Simulation summary

- ScRu4Sn6 (I-42m), (001) surface plane, 14.6 Å thick film: DFT (LDA) density of states within about 0.2 eV of the Fermi level 0.515 states/eV per atom
- Bi2Pd (Fm-3m), (110) surface plane, 7.2 Å thick film: r2SCAN+SOC density of states within about 0.2 eV of the Fermi level 0.382 states/eV per atom
- Sr2Cu2Zn (Immm), (100) surface, 8.5 Å film: DFT (LDA) density of states within about 0.2 eV of the Fermi level 0.634 states/eV per atom
- YbFe4Ge2 (P4_2/mnm), (100) surface plane, 7.1 Å thick film: hybrid DFT (HSE06) density of states within about 0.2 eV of the Fermi level 0.298 states/eV per atom, spin polarisation near the Fermi level 1.39 %, largest spin moment on one atom 2.834 μB
- Ta3Al (Cmcm): hybrid DFT (HSE06) density of states within about 0.2 eV of the Fermi level 0.321 states/eV per atom
- Sc3GeTe2 (C2/c), (010) surface plane, 6.0 Å thick film: r2SCAN+SOC density of states within about 0.2 eV of the Fermi level 0.538 states/eV per atom
- Rh3Ga (Pmmn): SOGGA density of states within about 0.2 eV of the Fermi level 0.938 states/eV per atom
- SrTiSn3 (P6_3/mmc), (11-20) surface plane, 13.8 Å thick film: DFT-PBEsol density of states within about 0.2 eV of the Fermi level 0.740 states/eV per atom